Simulation summary

Calculations on NbSe3 (niobium triselenide) in Cmcm, No. 63 with r2SCAN+rVV10 yield a closest Se–Se contact distance of 2.55 Å and a minimum niobium–selenium bond distance d_min of 2.65 Å. Calculations on CuGaMnZn in F-43m, No. 216 with DFT-r2SCAN yield a minimum copper–zinc bond distance d_min of 2.60 Å, a minimum manganese–gallium bond distance d_min of 2.60 Å and a minimum manganese–zinc bond distance d_min of 2.60 Å. Calculations on Ba2Ac2Mn4O11 in Cmmm with r2SCAN+U yield a minimum manganese–oxygen bond distance d_min of 1.88 Å, a minimum actinium–oxygen bond distance d_min of 2.64 Å and a minimum barium–oxygen bond distance d_min of 2.85 Å. Calculations on GaNiSr in C2/m, No. 12 with DFT-r2SCAN yield a minimum nickel–gallium bond distance d_min of 2.43 Å and a minimum strontium–nickel bond distance d_min of 3.08 Å. With DFT-r2SCAN, we obtain for Co24Mn5 in I-43m, No. 217 a closest Co–Co contact distance of 2.26 Å and a minimum manganese–cobalt bond distance d_min of 2.49 Å. Calculations on Ga4La2Pd3Sn in P-4m2, No. 115 with DFT-r2SCAN yield a minimum palladium–gallium bond distance d_min of 2.46 Å, a minimum gallium–tin bond distance d_min of 2.71 Å and a minimum lanthanum–gallium bond distance d_min of 3.31 Å. Calculations on TaW3 in Cmcm with DFT-r2SCAN yield a minimum tantalum–tungsten bond distance d_min of 2.76 Å and a closest W–W contact distance of 2.76 Å. Calculations on NpS6Sm2Tl2 in C2/m, No. 12 with r2SCAN+rVV10 yield a minimum neptunium–sulfur bond distance d_min of 2.70 Å, a minimum samarium–sulfur bond distance d_min of 2.79 Å and a minimum thallium–sulfur bond distance d_min of 3.20 Å. With DFT-r2SCAN, we obtain for CaMg9Y2 in R-3m, No. 166 a closest Mg–Mg contact distance of 2.99 Å, a minimum yttrium–magnesium bond distance d_min of 3.47 Å and a minimum calcium–magnesium bond distance d_min of 3.51 Å. With DFT-r2SCAN, we obtain for Ca3MgN6Np2 in C2/m, No. 12 a minimum neptunium–nitrogen bond distance d_min of 2.02 Å, a minimum magnesium–nitrogen bond distance d_min of 2.19 Å and a minimum calcium–nitrogen bond distance d_min of 2.46 Å. Calculations on TiO in Cm with r2SCAN+U yield a minimum titanium–oxygen bond distance d_min of 1.98 Å. Calculations on Ce3N6W2 in I4/mmm, No. 139 with DFT-r2SCAN yield a minimum tungsten–nitrogen bond distance d_min of 1.97 Å and a minimum cerium–nitrogen bond distance d_min of 2.32 Å. Calculations on In2Pd8Sb in C2/m, No. 12 with DFT-r2SCAN yield a minimum palladium–antimony bond distance d_min of 2.64 Å and a minimum palladium–indium bond distance d_min of 2.68 Å. With DFT-r2SCAN, we obtain for Hf5Zn3 in P4/mmm, No. 123 a minimum hafnium–zinc bond distance d_min of 2.85 Å. With DFT-r2SCAN, we obtain for BaIn5Rh2 in Immm, No. 71 a minimum rhodium–indium bond distance d_min of 2.57 Å and a minimum barium–indium bond distance d_min of 3.69 Å. Calculations on CsBiBeCl6 in P3 with r2SCAN+rVV10 yield a minimum beryllium–chlorine bond distance d_min of 1.94 Å, a minimum bismuth–chlorine bond distance d_min of 2.49 Å and a minimum cesium–chlorine bond distance d_min of 3.38 Å. With r2SCAN+rVV10, we obtain for AgBrN2 in Amm2, No. 38 a closest N–N contact distance of 1.10 Å and a minimum silver–bromine bond distance d_min of 2.60 Å. With r2SCAN+rVV10, we obtain for Bi3La2Y in I4/mmm, No. 139 a minimum yttrium–bismuth bond distance d_min of 3.19 Å and a minimum lanthanum–bismuth bond distance d_min of 3.25 Å. With r2SCAN+rVV10, we obtain for CsGeNbS5 in P-1, No. 2 a minimum germanium–sulfur bond distance d_min of 2.19 Å, a minimum niobium–sulfur bond distance d_min of 2.29 Å and a minimum cesium–sulfur bond distance d_min of 3.51 Å. With DFT-r2SCAN, we obtain for κ-GeHf9Mo4 a minimum hafnium–germanium bond distance d_min of 2.72 Å, a closest Mo–Mo contact distance of 2.72 Å and a minimum hafnium–molybdenum bond distance d_min of 2.86 Å. Calculations on AcAl3CaO7 in Cmm2, No. 35 with DFT-r2SCAN yield a minimum aluminum–oxygen bond distance d_min of 1.73 Å, a minimum calcium–oxygen bond distance d_min of 2.42 Å and a minimum actinium–oxygen bond distance d_min of 2.51 Å. With DFT-r2SCAN, we obtain for AgIn8Sr2 in P4/mmm, No. 123 a minimum silver–indium bond distance d_min of 2.89 Å, a closest In–In contact distance of 3.11 Å and a minimum strontium–indium bond distance d_min of 3.36 Å. Calculations on AsBi3S3Te3 in R3m, No. 160 with r2SCAN+rVV10 yield a minimum bismuth–sulfur bond distance d_min of 2.76 Å, a minimum arsenic–sulfur bond distance d_min of 2.83 Å, a minimum arsenic–tellurium bond distance d_min of 2.83 Å and a minimum bismuth–tellurium bond distance d_min of 2.99 Å. With DFT-r2SCAN, we obtain for CuPd4V in Pmmm, No. 47 a closest Pd–Pd contact distance of 2.66 Å, a minimum palladium–copper bond distance d_min of 2.70 Å and a minimum vanadium–palladium bond distance d_min of 2.70 Å.